DFT results

1. Cs2NaYCl6 [Fm-3m], (100) surface: r2SCAN+rVV10 surface energy per unit area 0.3 J m⁻²
2. Sr2Ir3O8 [R-3m]: r2SCAN bulk modulus K 129 GPa
3. zirconium copper phosphide ZrCu2P2 [P-3m1]: PBEsol ρ_calc 6.20 g/cc, energy relative to competing phases -36 meV per atom, N(E_F) 0.14 per eV per atom
4. Be2TeSe [P-4m2], (112) facet: r2SCAN ionization potential 5.8 eV
5. olivine-type CaMgGeO4: r2SCAN modulus of rigidity (G) 55 GPa, modulus of elasticity in tension 139 GPa
6. NaCeSe2 [R-3m]: r2SCAN+rVV10 ρ_calc 4.86 g/cc, energy relative to competing phases -64 meV per atom, cohesive energy per atom 4.67 eV/atom
7. Sr2ZnSn3 [P63/mmc]: G0W0@HSE06 with spin-orbit coupling signed inversion gap at the G0W0 level (negative when bands are inverted) -0.74 eV, energy margin of the class assignment at the G0W0 level 0.53 eV
8. ZnMnTi2O6 [R3]: HSE06 total magnetic moment per atom 0.0 μ_B/atom